P6₃/mmc Mg(0001) on top of P6₃mc BeO(101̄0), fit 3
functional: r2SCAN+rVV10
shortest nearest-neighbor distance across the interface: 2.12 Å
interfacial dipole shift: 0.616 eV

Cm AlGa3N4(010) [wurtzite (11-20)] on R-3m YOF(0001)
functional: r2SCAN+rVV10 with HSE06 band edges
band offset VBM(AlGa₃N₄) − VBM(YOF): 2.01 eV
band offset CBM(AlGa₃N₄) − CBM(YOF): -0.914 eV

Cmcm YGe(010) on top of Im3̄m W(110), fit 3
functional: r2SCAN+rVV10
interfacial work of separation: 3.62 J m-2
shortest nearest-neighbor distance across the interface: 2.62 Å
contact potential difference Φ(YGe) − Φ(W): -0.557 eV

F-43m BeTe(110) on I4/mmm Ba2ZnN2(001)
functional: r2SCAN+rVV10
interfacial work of separation: 0.367 J m-2
shortest nearest-neighbor distance across the interface: 3.55 Å
interfacial dipole shift: 2.18 eV

R3̄m KBiS₂(101̄4) on top of Fm3̄m SrS(100)
functional: r2SCAN+rVV10
interfacial work of separation: 0.872 J m-2
shortest nearest-neighbor distance across the interface: 2.91 Å
interfacial dipole shift: 0.429 eV

Im3̄m Na(100) on top of Fm3̄m YSe(100), fit 2
functional: r2SCAN+rVV10
interfacial work of separation: 0.568 J m-2
shortest nearest-neighbor distance across the interface: 2.84 Å
contact potential difference Φ(Na) − Φ(YSe): 0.00359 eV

Pmc2₁ ScAlN₂(110) [wurtzite (10-10)]/F4̄3m BeTe(110) heterointerface
functional: r2SCAN+rVV10 with HSE06 band edges
band offset VBM(ScAlN₂) − VBM(BeTe): -2.33 eV
band offset CBM(ScAlN₂) − CBM(BeTe): -0.509 eV

P6₃/mmc Ru(0001) on top of P4₂/nmc ZrO₂(101)
functional: r2SCAN+rVV10
shortest nearest-neighbor distance across the interface: 2.09 Å
interfacial dipole shift: 0.602 eV

Re(0001)/Y₂SiO₅(001) (X2 oxyorthosilicate type) stack
functional: r2SCAN+rVV10
remark: this method failed a lab check: a work of adhesion's change between two substrates
interfacial work of separation: 1.26 J m-2
W_adh (upper limit 2 × metal surface energy): 1.26 J m-2
wetting angle θ: 127 °

P42/mnm MgF2(110) on P212121 BaSiO3(001), fit 2
functional: r2SCAN+rVV10 with HSE06 band edges
band offset VBM(MgF₂) − VBM(BaSiO₃): -3.15 eV
band offset CBM(MgF₂) − CBM(BaSiO₃): 0.0207 eV

monolayer MgCl₂ stacked on monolayer HfS₂
functional: r2SCAN+rVV10 with HSE06 band edges
remark: this method failed a lab check: barrier for holes
band offset VBM(HfS₂) − VBM(MgCl₂): 2.31 eV

P4₂/mnm IrO₂(100) on top of Pnma YCrO₃(001)
functional: r2SCAN+rVV10
remark: this method failed a lab check: work of separation
interfacial work of separation: 3.78 J m-2

CdCl2 on HfS3
functional: r2SCAN+rVV10 with HSE06 band edges
band offset CBM(CdCl₂) − CBM(HfS₃): 1.07 eV

Cmcm TiSi2(010) on Fd-3m Bi2Ir2O7(110), fit 2
functional: r2SCAN+rVV10
interfacial work of separation: 4.27 J m-2
shortest nearest-neighbor distance across the interface: 1.73 Å
contact potential difference Φ(TiSi₂) − Φ(Bi₂Ir₂O₇): -0.903 eV

Pnma SrNbO₃(010) on top of Pm3̄m UO₃(100)
functional: r2SCAN+rVV10
shortest nearest-neighbor distance across the interface: 2.45 Å
interfacial dipole shift: -3.31 eV

F4̄3m NbFeSb(110) on top of Fd3̄m Ge(110), fit 3
functional: r2SCAN+rVV10
interfacial work of separation: 2.64 J m-2
shortest nearest-neighbor distance across the interface: 2.36 Å
interfacial dipole shift: -0.284 eV

Fm3̄m Al(100) on top of P4̄2m AgIn₅Se₈(001), fit 2
functional: r2SCAN+rVV10
remark: this method failed a lab check: work of separation
interfacial work of separation: 0.605 J m-2

P42/nmc HfO2(100) on P-4m2 AlInAs2(100) [zincblende (110)]
functional: r2SCAN+rVV10
interfacial work of separation: 1.26 J m-2
shortest nearest-neighbor distance across the interface: 1.72 Å
interfacial dipole shift: -2.47 eV

Pm-3m TiTc(110) on I-42m Cu2ZnGeS4(110)
functional: r2SCAN+rVV10
remark: this method failed a lab check: work of separation
interfacial work of separation: 2.87 J m-2

I4/mmm La2BiO2(101) on P42/mbc SeO2(100)
functional: r2SCAN+rVV10
remark: this method failed a lab check: work of separation
interfacial work of separation: 1.30 J m-2

I4̄2d SiO₂(110)/C2/c Nb₂O₅(111) heterointerface
functional: r2SCAN+rVV10 with HSE06 band edges
band offset VBM(SiO₂) − VBM(Nb₂O₅): -0.778 eV
band offset CBM(SiO₂) − CBM(Nb₂O₅): 2.94 eV

Sc₅C in #166
functional: r2SCAN
ΔE_f: -0.25 eV atom⁻¹

P4/nmm ThOS(001) contacted by Pnma SrNbO₃(010)
functional: r2SCAN+rVV10 with HSE06 band edges
remark: this method failed a lab check: a barrier's change between two metals on one substrate
n-SBH: -0.441 eV
p-SBH: 2.29 eV

R32 Ni₃S₂(011̄2) on top of Fd3̄m ZnAl₂O₄(110), fit 2
functional: r2SCAN+rVV10
remark: this method failed a lab check: work of separation
interfacial work of separation: 1.13 J m-2

I4̄2d ZnGeAs₂(101) contacted by Im3̄m Cr(110)
functional: r2SCAN+rVV10 with HSE06 band edges
remark: this method failed a lab check: a barrier's change between two metals on one substrate
n-SBH: 0.465 eV
p-SBH: 0.556 eV

P4/nmm CuMnAs(001) on Fm-3m TbAs(100)
functional: r2SCAN+rVV10
interfacial work of separation: 1.92 J m-2
shortest nearest-neighbor distance across the interface: 2.35 Å
contact potential difference Φ(CuMnAs) − Φ(TbAs): 0.925 eV

Cd₀.₆₈₇₅Mg₀.₃₁₂₅S/Hg₀.₆₈₇₅Zn₀.₃₁₂₅S₀.₈₇₅Te₀.₁₂₅ heterojunction, (001) orientation, at the in-plane lattice constant of MgS₀.₄₃₇₅Se₀.₅₆₂₅
functional: HSE06 with spin–orbit coupling
band offset CBM(Hg₀.₆₈₇₅Zn₀.₃₁₂₅S₀.₈₇₅Te₀.₁₂₅) − CBM(Cd₀.₆₈₇₅Mg₀.₃₁₂₅S): -1.00 eV
band offset VBM(Cd₀.₆₈₇₅Mg₀.₃₁₂₅S) − VBM(Hg₀.₆₈₇₅Zn₀.₃₁₂₅S₀.₈₇₅Te₀.₁₂₅): -0.938 eV
computed band gap E_g of Cd₀.₆₈₇₅Mg₀.₃₁₂₅S: 2.70 eV
computed band gap E_g of Hg₀.₆₈₇₅Zn₀.₃₁₂₅S₀.₈₇₅Te₀.₁₂₅: 0.759 eV

Fm-3m TiN(100) on R-3m Ge4As2Te7(0001)
functional: r2SCAN+rVV10
remark: this method failed a lab check: work of separation
interfacial work of separation: 0.690 J m-2

Fm-3m Pd(111) on P-3m1 Mg3Sb2(10-11)
functional: r2SCAN+rVV10
shortest nearest-neighbor distance across the interface: 2.54 Å
interfacial dipole shift: 2.09 eV

Pm-3n Cr3Si(110) on Im-3m W(110)
functional: r2SCAN+rVV10
interfacial work of separation: 6.54 J m-2
shortest nearest-neighbor distance across the interface: 2.41 Å
contact potential difference Φ(Cr₃Si) − Φ(W): -0.764 eV

P21/m HfS3(001) on Ia-3 Tm2O3(110)
functional: r2SCAN+rVV10
interfacial work of separation: 0.530 J m-2
shortest nearest-neighbor distance across the interface: 2.96 Å
interfacial dipole shift: -0.0612 eV

Fmmm Rb₂P₃(111)/Fd3̄m Si(111) heterointerface
functional: r2SCAN+rVV10 with HSE06 band edges
band offset VBM(Rb₂P₃) − VBM(Si): -0.280 eV
band offset CBM(Rb₂P₃) − CBM(Si): -0.0388 eV